First-principles data

Pm-3m LaZn(100) on P61 In2Se3(10-10) was studied in r2SCAN+rVV10, where its closest atomic contact across the interface equals 2.73 angstrom.

Within r2SCAN+rVV10, the Nb(110)/TiSi-ended Ti$_{5}$Si$_{3}$(0001) (Mn5Si3 structure) interface is found to have a separation work of 4.02 J m⁻², a work of adhesion (capped at twice the metal surface energy) of 4.02 J m⁻², a contact angle (CA) of 52 degrees and an interface spacing of 1.91 angstrom.

AlInN$_{2}$(010) (Pmc2$_{1}$) [wurtzite (10-10)] covered by Ti$_{5}$Te$_{4}$(100) (I4/m) was studied in r2SCAN+rVV10, where its closest atomic contact across the interface equals 1.92 angstrom and its interface dipole equals -0.32 eV.

Within r2SCAN+rVV10, MgSiAs$_{2}$(001) (I$\bar{4}$2d)/CuBr(100) (F$\bar{4}$3m), lattice match 2 (remark: not checked against measurements) is found to have a ΔE$_{v}$ (MgSiAs$_{2}$ relative to CuBr) of -1.02 eV and a ΔE$_{c}$ (MgSiAs$_{2}$ relative to CuBr) of -0.44 eV.

Pr(0001) (P6$_{3}$/mmc) on a CdSe(11$\bar{2}$0) (P6$_{3}$mc) substrate was studied in r2SCAN+rVV10 with HSE06 band edges (remark: this method failed a lab check: a barrier's change between two metals on one substrate; 4f levels left out), where its φ$_{Bn}$ equals -0.30 eV and its φ$_{Bp}$ equals 1.76 eV.

Within r2SCAN+rVV10, KErS$_{2}$(10$\bar{1}$4) (R$\bar{3}$m) covered by FeCo(110) (Pm$\bar{3}$m) is found to have a closest atomic contact across the interface of 2.40 angstrom and an interface dipole of 2.21 eV.

the In$_{0.875}$Ga$_{0.125}$As$_{0.75}$P$_{0.25}$/In$_{0.5}$Al$_{0.4375}$Ga$_{0.0625}$As heterojunction, coherently strained to (001)-oriented In$_{0.5625}$Al$_{0.4375}$As was studied in HSE06 + SOC, where its ΔE$_{c}$ (In$_{0.5}$Al$_{0.4375}$Ga$_{0.0625}$As relative to In$_{0.875}$Ga$_{0.125}$As$_{0.75}$P$_{0.25}$) equals 0.467 eV, its ΔE$_{v}$ (In$_{0.875}$Ga$_{0.125}$As$_{0.75}$P$_{0.25}$ relative to In$_{0.5}$Al$_{0.4375}$Ga$_{0.0625}$As) equals 0.201 eV, its calculated band gap of In$_{0.875}$Ga$_{0.125}$As$_{0.75}$P$_{0.25}$ equals 0.606 eV and its calculated band gap of In$_{0.5}$Al$_{0.4375}$Ga$_{0.0625}$As equals 1.274 eV.

InAlAs$_{2}$(110) with an Er$_{3}$Si$_{5}$ overlayer was studied in r2SCAN with HSE06 band edges (remark: this method failed a lab check: a barrier's change between two contacts on one III–V crystal; this method failed a lab check: a barrier's change between two nitrides or other such compounds on Si or Ge; 4f levels left out), where its φ$_{Bn}$ equals 0.61 eV and its φ$_{Bp}$ equals 0.75 eV.

Within r2SCAN with HSE06's opening, an a-SiO$_{2}$/largely crystalline HfO$_{2}$ stack with a dipole layer of 75% Nb/25% Ga oxide (remark: a learned potential made the glass) is found to have a calculated energy gap of the slab of 4.216 eV.

3C-SiC(001) with a Zr$_{2}$Ga overlayer was studied in r²SCAN, where its energy per unit interface area equals 1.40 J m⁻².

InSb(110) (F$\bar{4}$3m) covered by ZrGeTe$_{4}$(010) (Cmc2$_{1}$) was studied in r2SCAN+rVV10, where its ideal work of separation (W$_{sep}$) equals 0.19 J m⁻², its closest atomic contact across the interface equals 3.06 angstrom and its interface dipole equals 0.28 eV.

Within r2SCAN+rVV10 with HSE06 band edges, Mg$_{2}$NF(001) (I4$_{1}$/amd)/RuP$_{2}$(101) (Pnnm) is found to have a ΔE$_{v}$ (Mg$_{2}$NF relative to RuP$_{2}$) of -2.06 eV and a ΔE$_{c}$ (Mg$_{2}$NF relative to RuP$_{2}$) of 0.56 eV.

MgGeAs$_{2}$(110) (I$\bar{4}$2d)/TlSbTe$_{2}$(10$\bar{1}$1) (R$\bar{3}$m) was studied in r2SCAN+rVV10 with HSE06 band edges, where its ΔE$_{v}$ (MgGeAs$_{2}$ relative to TlSbTe$_{2}$) equals -0.28 eV.

Within r²SCAN, Ge impurity on the Ga site at the Pt(311)/GaN(10$\bar{1}$0) interface (2.02×10¹⁴ per cm²) (remark: a lone dopant may differ; an idealized interface; this method failed its lab check on Si and Ge) is found to have an energy for Ga-site substitution in the GaN interior with respect to the main interfacial site of 1.79 eV, an energy at the Ga site in the sixth atomic layer of GaN relative to the main interface site of 1.22 eV, an E$_{rel}$ (replacing Ga, GaN atomic layer 3, ref. main interface site) of 0.49 eV, a site energy when replacing gallium in the second atomic layer of GaN, with the main interface site taken as zero of 0.13 eV and a relative energy when substituting for Ga in the first GaN atomic layer (main interface site = 0) of 0.00 eV.

PtCoO$_{2}$(0001) (R$\bar{3}$m) covered by PrMg(111) (Pm$\bar{3}$m) was studied in r2SCAN+rVV10, where its ideal work of separation (W$_{sep}$) equals 4.92 J m⁻², its closest atomic contact across the interface equals 2.63 angstrom and its work function of PrMg minus that of PtCoO$_{2}$ equals -2.68 eV.

Within r2SCAN with hybrid band edges, an a-Sr$_{0.6}$Sc$_{0.4}$O$_{1.2}$/4H-SiC gate stack (remark: a learned potential made the glass) is found to have a valence band offset (barrier for holes) of 1.704 eV.

NiF$_{2}$(100) (P4$_{2}$/mnm)/Ca$_{4}$Sb$_{2}$O(001) (I4/mmm) was studied in r2SCAN+rVV10 with HSE06 band edges, where its ΔE$_{v}$ (NiF$_{2}$ relative to Ca$_{4}$Sb$_{2}$O) equals -3.55 eV and its ΔE$_{c}$ (NiF$_{2}$ relative to Ca$_{4}$Sb$_{2}$O) equals 1.07 eV.

Within r²SCAN, TiSi on Si(111), with segregated Al is found to have an energy per unit interface area of 1.28 J m⁻².

Within r2SCAN with HSE06 band edges, the a-HfSiO$_{4}$–Mn interface (remark: a learned potential made the glass; doubtful) is found to have a φ$_{Bp}$ of 4.384 eV.

Within r²SCAN, the a-Al$_{2}$O$_{3}$–Ti$_{3}$Al interface (remark: a learned potential made the glass; this method failed a lab check: effective work function on HfO₂) is found to have an effective work function of 3.768 eV.

Within r2SCAN+rVV10, Pm-3m Ti3InN(110) on F-43m CdS(110) is found to have a closest atomic contact across the interface of 2.35 angstrom and an interface dipole of -1.14 eV.

BAs(100) (F$\bar{4}$3m)/Ba$_{2}$SnO$_{4}$(001) (I4/mmm) was studied in r2SCAN+rVV10 with HSE06 band edges, where its ΔE$_{v}$ (BAs relative to Ba$_{2}$SnO$_{4}$) equals 3.89 eV and its ΔE$_{c}$ (BAs relative to Ba$_{2}$SnO$_{4}$) equals 1.22 eV.

Within r2SCAN+rVV10 with HSE06 band edges, WN(10$\bar{1}$0) (P$\bar{6}$m2) on a CuNbO$_{3}$(110) (C2/m) substrate (remark: this method failed a lab check: a barrier's change between two metals on one substrate) is found to have a φ$_{Bn}$ of 0.44 eV and a φ$_{Bp}$ of 1.80 eV.

I-42d CdSiAs2(110) on Pnma LaScO3(100) was studied in r2SCAN+rVV10, where its ideal work of separation (W$_{sep}$) equals 1.44 J m⁻², its closest atomic contact across the interface equals 1.67 angstrom and its interface dipole equals 1.41 eV.